First-principles data

Formula, Symmetry, System, Method, Remark, Result, experiment
YSb3Te6, -, sheet, hybrid DFT (HSE06), doubtful, ionization potential 5.6 eV, -
In2SeS, Pm, -, rev-vdW-DF2, -, formation energy -0.5 eV per atom, -
BiSbSe2Te, "R3m, rhombohedral", -, DFT-LDA, -, lowest optical phonon at the zone centre (negative if imaginary) 52.35 cm⁻¹, -
cristobalite-type AlPO4, "I-4, tetragonal", -, HSE06@PBE, -, calculated band gap 7.5 eV, AlPO4 (phase not stated): optical gap = 8.1 eV